According to r2SCAN+rVV10, Ho5AsTe5 [C2/m, monoclinic] has a ΔE for the lowest-energy site swap of two unlike atoms of 0.39 eV.
At the r2SCAN+rVV10 level, La3ZrSb5 [P63/mcm, hexagonal] shows a ΔE for the lowest-energy site swap of two unlike atoms of 2.67 eV.
According to r2SCAN+rVV10, CsLaZnTe3 [Cmcm, orthorhombic] has a ΔE for the lowest-energy site swap of two unlike atoms of 1.87 eV.
According to r2SCANh, CuIn3Se5 [P1, triclinic] (elements: metals) has a ΔE for the lowest-energy site swap of two unlike atoms of 0.64 eV.
According to r2SCAN+rVV10, YAsS [Pnma, orthorhombic] has a ΔE for the lowest-energy site swap of two unlike atoms of 5.06 eV.
At the r²SCAN level, Mn3Ni9Ga3Al [Pm-3m, cubic] shows a ΔE for the lowest-energy site swap of two unlike atoms of -0.02 eV.
At the HSE06 level, ScVO4 (scandium vanadate) [P2/c, monoclinic] (elements: metals) shows a ΔE for the lowest-energy site swap of two unlike atoms of 1.89 eV.
At the r2SCAN+rVV10 level, ZnInAlS4 [P21/m, monoclinic] (elements: metals) shows a ΔE for the lowest-energy site swap of two unlike atoms of 0.03 eV.